crystal; space group; theory; result
Mg2CuIn; P63/mmc; r²SCAN; "avg. Bader charge (Mg) 1.44 e; avg. Bader charge (Cu) -2.02 e; avg. Bader charge (In) -0.86 e"
Zr3Si2; P4/mbm; r²SCAN; "avg. Bader charge (Zr) 1.11 e; avg. Bader charge (Si) -1.67 e"